Simulation summary

FeCoB2 [Amm2] by PBEsol → net moment 0.23 μB/atom
tetragonal I1 Ni8 P1 [P-4], lattice parameters set to Pd8PI values by r²SCAN → net moment 0.46 μB/atom
monoclinic Bi1 Fe2 O6 Sb1 [Cm] by PBE → net moment 0.99 μB/atom
Fe2CoPd [Cmcm] by LDA → net moment 1.82 μB/atom
cubic Cr1 F6 Li1 Rb2 [Fm-3m] by r²SCAN → net moment 0.30 μB/atom
NiV2P2O10 [P21/c] by r²SCAN → net moment 0.27 μB/atom
cubic Ni1 Pt2 [Fm-3m] by PBE → net moment 0.53 μB/atom
rhombohedral Co1 O1 [R3m] by PBE+U → net moment 0.00 μB/atom
CrSSe, sheet by MS2 → net moment 0.75 μB/atom
rhombohedral Al2 Co1 Cu2 [R3m], +2% isotropic strain within the (0001) plane by PBE → net moment 0.18 μB/atom
tetragonal K1 O6 Ta1 Ti2 [P4mm] by AM05 (remark: not the ground state) → net moment 0.14 μB/atom
tetragonal Co2 La1 P2 [I4/mmm], lattice parameters set to LaCo2B2 values by PBE → net moment 0.09 μB/atom; vs experimental value: unstrained Co2 La1 P2 (tetragonal, I4/mmm): saturation moment per atom = 0.156 μB (magnetic measurement)
rhombohedral O3 P1 V1 [R3m] by PBEsol (remark: not the ground state) → net moment 0.00 μB/atom
LiSr2Fe3O6 [Fmmm] by PBE+U → net moment 0.00 μB/atom
trigonal Fe2 Na2 O7 Tl2 [P-3m1] by r²SCAN → net moment 0.46 μB/atom
rhombohedral Cr2S3 [R-3] by r²SCAN → net moment 0.00 μB/atom